Simulation summary

crystal & space group & case & theory & volume per atom [Å³ per atom] \\
\hline
Pt$_{4}$Sn$_{3}$SiS$_{4}$ & P1, triclinic & - & OFR2 & 18.5 \\
Ca$_{4}$S$_{3}$Se & P4/mmm, tetragonal & - & PET-MAD-S 1.6 (machine-learned potential) & 24.0 \\
HfZrS$_{4}$ & P-3m1, trigonal & biaxially strained by +2.25% in the (0001) plane & rev-vdW-DF2 & 23.1 \\
Cs$_{4}$BaSr$_{3}$As$_{2}$Sb$_{2}$ & Fmm2, orthorhombic & - & PET-OMAD-S+D3(BJ) (machine-learned potential) & 41.2 \\
ZnO2 & Pa-3 & +2% biaxial strain in the (001) plane & PET-OMat-S (machine-learned potential) & 10.4 \\
LiNbRhGa & F-43m, cubic & - & PBE0 & 14.0 \\
BeZn$_{4}$Se$_{4}$Te & Cm, monoclinic & - & hybrid DFT (HSE06) & 22.9 \\
PtGeTe & P2$_{1}$3, cubic & - & GAM & 22.4 \\
YCoAl5 & P4/mmm & - & r²SCAN+rVV10 & 17.0 \\
Ge$_{4}$RuP$_{4}$ & P1, triclinic & biaxially strained by +3% in the (001) plane & DFT-PBEsol & 18.6 \\
Tb$_{2}$O$_{2}$S & P-3m1, trigonal & - & DFT-PBEsol & 16.1 \\
BaAuIn$_{3}$ & I4mm, tetragonal & - & AM05 & 27.4 \\
NbCoMo$_{4}$ & Cmm2, orthorhombic & biaxially strained by +0.8% in the (001) plane & PET-MAD-S 1.6 (machine-learned potential) & 15.3 \\
Ti$_{2}$Al$_{2}$CN & Imm2, orthorhombic & - & r²SCAN+SOC & 12.2 \\
Mg$_{2}$Cd$_{2}$HgSe$_{5}$ & Imm2, orthorhombic & - & PBEsol+D3 & 26.5 \\
LuAl & Pm-3m, cubic & - & DFT (r2SCAN) & 21.3 \\